Simulation summary

compound, symmetry, case, theory, remark, result
Cd3Zn3Se5Te, P3m1, -0.8% biaxial strain in the (0001) plane, PET-MAD-S 1.6 (machine-learned potential), -, mean atomic volume 26.4 Å3/atom
Co2Pd2Fe, I4mm, -, PET-OMat-S (machine-learned potential), -, mean atomic volume 13.0 Å3/atom
NbNiMo4, Cmmm, -, DFT-r2SCAN, -, bulk elastic modulus 229 GPa
Mg2SnCdS4, C2/m, -, PET-MAD-S 1.6 (machine-learned potential), -, frequency of the lowest Γ-point optical mode (negative values denote imaginary frequencies) 72.05 cm-1
Pt5NiP, P4/mmm, -, PET-OMat-S (machine-learned potential), -, mean atomic volume 15.0 Å3/atom
MgAl2Se4, I-42m, -, DFT-HSE06, -, ρ_calc 3.700 g cm⁻³; mean nearest-neighbor separation 2.431 Å
C7H5NO5, P-1, +0.75% biaxial strain in the (001) plane, rVV10, doubtful, directionally averaged hole effective mass (harmonic mean) 3.304 m0
BiGaCl6, R-3, -, DFT-HSE06, -, C33 55.54 GPa; C44 26.18 GPa; ν (Hill average) 0.210; longitudinal acoustic velocity (polycrystalline average) 3.431 km/s; transverse wave speed c_T in a polycrystalline solid 2.079 km/s; θ_D^el 232.3 K